Q: What does DFT-PBEsol give for Sn2CuAg5 [Pmm2, #25] (biaxial ε∥ = -1%, (100) plane)?
A: The density of states within about 0.2 eV of the Fermi level is 0.254 states/eV per atom, the energy relative to the unstrained cell is 1.867 meV/atom and the mean in-plane stress, positive in tension is -1.679 GPa.

Task: estimate the PET-OMAD-S (machine-learned potential) result for Zr2HgN2 [P4mm].
Answer: lowest optical phonon at the zone centre (negative if imaginary) -37.85 cm⁻¹

Q: What does DFT-PBEsol give for ZrHfSi2O8 [I-4m2, #119] (6 GPa)?
A: The lattice constant a is 6.535 Å, the lattice constant c is 5.936 Å, the density is 5.946 g/cm³, the mean distance to the nearest neighbour is 1.700 Å, the shortest distance from O to its first shell of neighbours is 1.620 Å and the longest distance from O to its first shell of neighbours is 1.621 Å.

Task: estimate the DFT-PBEsol result for Al2O3 [R-3, #148].
Answer: shear modulus (Hill average) 130.9 GPa, Young's modulus (Hill average) 321.7 GPa, elastic constant C11 457.9 GPa, elastic constant C12 127.0 GPa and elastic constant C13 74.67 GPa
In the lab, Al2O3 (phase not stated) shows a shear modulus of 162 GPa (ceramic, high purity) and a Young's modulus of 379 GPa (fibre).

Task: estimate the HSE06@PBE result for GeSiO4 [P2, #3].
Answer: computed smallest direct gap 6.428 eV

Task: estimate the GFN1-xTB (tight binding) result for Al5P4Bi [I-4].
Answer: shear modulus (Hill average) 28.46 GPa, Young's modulus (Hill average) 73.46 GPa, elastic constant C11 90.55 GPa, elastic constant C12 39.49 GPa, elastic constant C13 45.68 GPa and elastic constant C33 84.07 GPa

Task: estimate the vdW-DF-cx result for Zn2SeTe [R3m, #160] (3 GPa).
Answer: computed band gap 0.69 eV
Measurements on ZnSe0.5Te0.5 (alloy, F-43m) at ambient pressure find a band gap of 2.3 eV.

Q: What does DFT (LDA) give for a nanosheet of Sb2S3?
A: The ionization energy is 5.50 eV.

Task: estimate the Stillinger-Weber (force field) result for a nanosheet of WS2 (isotropic in-plane strain of +3%).
Answer: lowest optical phonon at the zone centre (negative if imaginary) 275.5 cm⁻¹

Q: What does DFT-PBEsol give for wurtzite GaAs [P63mc] (+3.6% uniaxial strain along [0001])?
A: The lowest optical phonon at the zone centre (negative if imaginary) is 60.15 cm⁻¹.

Task: estimate the DFT-r2SCAN result for CrZnHgO4 [P4322, #95].
Answer: net moment 0.29 μB/atom

Task: estimate the GW (G0W0@PBE) result for ZrHfO4 [P-4m2, #115] ([001]–[110] shear strain: +2.4%).
Answer: computed band gap 5.92 eV

Task: estimate the PBE+D3(BJ) result for NbInS2Se2 [P3m1, #156].
Answer: density 5.624 g/cm³, mean distance to the nearest neighbour 2.578 Å, lattice constant a 3.485 Å, lattice constant c 12.06 Å and mean distance from the In site to its 6 nearest neighbours 2.673 Å

Task: estimate the PET-MAD-S 1.6+D3(BJ) (machine-learned potential) result for NaHgSb [P63/mmc] (remark: without LO-TO splitting).
Answer: top optical phonon 148 cm-1

Task: estimate the DFT-PBEsol result for LaSn2Ge2 [P-3m1].
Answer: density of states within about 0.2 eV of the Fermi level 0.573 states/eV per atom, Drude plasma energy (mean over directions) 5.012 eV, Drude plasma energy (in the basal plane) 5.272 eV, Drude plasma energy (along c) 4.447 eV, resistivity times mean free path, ρλ (mean over directions) 13.13 10⁻¹⁶ Ω m² and resistivity times mean free path, ρλ (in the basal plane) 11.67 10⁻¹⁶ Ω m²

Task: estimate the DFT-PBEsol result for InGa3Al2P2As4 [P1] (-1% uniaxial strain along [100]).
Answer: mean electron mass 0.08 m_e